Simulation summary

| compound | symmetry | system | functional | remark | mean electron mass [electron masses] |
|---|---|---|---|---|---|
| O1-nickel dioxide | P-3m1, #164 | -3% axial strain in the [0001] direction | rVV10 | doubtful: it relaxed to a cell whose proportions differ from the given one's by over 8% | 0.69 |
| α-vanadium pentoxide | Pmmn, #59 | - | GGA-PBEsol | - | 2.67 |
| LaBr3 | R-3 | on the lattice of YBr3 | HSE06+D3 | doubtful | 1.27 |
| tetragonal TiCa2O4 | P4122, #91 | - | GGA-PBEsol | - | 1.31 |
| rhombohedral LuLiS2 | R-3m, #166 | under biaxial strain of -4.5% in the (0001) plane, other dimensions fixed | r²SCAN | - | 0.39 |
| trigonal Mo2W2SSe7 | P3m1, #156 | under biaxial strain of +1.5% in the (0001) plane | rev-vdW-DF2 | - | 0.69 |
| 2H-tungsten diselenide | - | shear strain of +2.25% between the [11-20] and [1-100] directions | TASK | doubtful | 0.55 |
| monoclinic C7H8Se | P21, #4 | - | r2SCAN+D3(BJ) | - | 1.52 |
| triclinic Zn6S2Te3Se | P1, #1 | 2 GPa | r²SCAN | - | 0.15 |
| C4H6Cl10Si4 | P-1 | at 2 GPa | LDA | - | 1.49 |
| MgHg2ZnSe4 | Aem2 | - | r²SCAN | - | 0.09 |
| rhombohedral BiPb2LaO6 | R-3, #148 | - | r²SCAN | - | 0.58 |
| SrPbW2S8 | I-4 | - | GGA-PBEsol | doubtful | 1.54 |
| monoclinic carbon dioxide (CO2) | C2/c, #15 | 6 GPa | LDA | - | 0.81 |
| hexagonal CuCNTe | P63mc, #186 | - | r²SCAN | - | 0.67 |
| monoclinic Ga2ZnSeTe3 | C2, #5 | - | GLLB-SC | - | 0.17 |
| tetragonal Ga2CuPS2 | I-4m2, #119 | +1.5% axial strain in the [001] direction | r²SCAN | - | 0.18 |
| orthorhombic ScSF | Pmmn, #59 | - | r2SCAN+D3(BJ) | - | 2.10 |
| layered perovskite strontium orthotitanate | - | under biaxial strain of +1.5% in the (001) plane | GGA-PBEsol | doubtful | 0.61 |
| rhombohedral C6H18Cr2N12 | R-3, #148 | - | optB86b-vdW | doubtful | 5.56 |
| SrAg2SiO3Se | P1 | - | LDA | - | 0.22 |
| rhombohedral Ga2Y2Sc3N7 | R3m, #160 | - | HLE16 | - | 0.47 |
| orthorhombic hafnium oxide (HfO2) | Pmn21, #31 | - | r²SCAN | doubtful | 1.12 |
| CsPbBr3 | P4/mbm | -3% uniaxial strain along [001] | r²SCAN | doubtful: the result may have an error that comes from the set-up or the analysis | 0.26 |